Computed values

ZrIr2Zn [#123] was studied in DFT (PBEsol), where its C13 equals 191.8 GPa, its C33 equals 309.5 GPa, its C44 equals 98.68 GPa, its Poisson's ratio from the Hill-averaged bulk and shear moduli equals 0.331, its longitudinal sound velocity v_l (polycrystalline) equals 4.805 km/s and its polycrystalline shear wave velocity equals 2.417 km/s.